P-6m2 InSe(0001) on P4/nmm BiOI(001) by r2SCAN+rVV10 with HSE06 band edges → E<sub>v</sub>(film) - E<sub>v</sub>(substrate) 1.30 eV, E<sub>c</sub>(film) - E<sub>c</sub>(substrate) 0.388 eV
cubic K<sub>2</sub>SnCl<sub>6</sub> (100) on top of tetragonal K<sub>2</sub>PdCl<sub>4</sub> (001) by r2SCAN+rVV10 with HSE06 band edges → E<sub>v</sub>(film) - E<sub>v</sub>(substrate) -1.09 eV, E<sub>c</sub>(film) - E<sub>c</sub>(substrate) -0.446 eV
cubic HgF<sub>2</sub> (110) on top of orthorhombic BaZnF<sub>4</sub> (110) by r2SCAN+rVV10 with HSE06 band edges → E<sub>v</sub>(film) - E<sub>v</sub>(substrate) -0.484 eV, E<sub>c</sub>(film) - E<sub>c</sub>(substrate) -5.17 eV
Fm-3m MgO(100) on P4/nmm ThOTe(001) by r2SCAN+rVV10 with HSE06 band edges → E<sub>v</sub>(film) - E<sub>v</sub>(substrate) -0.701 eV, E<sub>c</sub>(film) - E<sub>c</sub>(substrate) 5.45 eV
cubic Li<sub>3</sub>Sb (111) on top of orthorhombic PbBr<sub>2</sub> (001) by r2SCAN+rVV10 with HSE06 band edges → E<sub>v</sub>(film) - E<sub>v</sub>(substrate) 3.30 eV, E<sub>c</sub>(film) - E<sub>c</sub>(substrate) 0.815 eV
cubic ZnTe (100) on top of cubic CuI (100), lattice match 2 by r2SCAN+rVV10 with HSE06 band edges → E<sub>v</sub>(film) - E<sub>v</sub>(substrate) -0.350 eV, E<sub>c</sub>(film) - E<sub>c</sub>(substrate) -0.872 eV
cubic GaAs (110) on top of orthorhombic CsPbBr<sub>3</sub> (010) by r2SCAN+rVV10 with HSE06 band edges → E<sub>v</sub>(film) - E<sub>v</sub>(substrate) 0.786 eV, E<sub>c</sub>(film) - E<sub>c</sub>(substrate) 0.425 eV
tetragonal BiOBr (001) on top of hexagonal WS<sub>2</sub> (0001) by r2SCAN+rVV10 with HSE06 band edges → E<sub>v</sub>(film) - E<sub>v</sub>(substrate) -2.25 eV, E<sub>c</sub>(film) - E<sub>c</sub>(substrate) -0.960 eV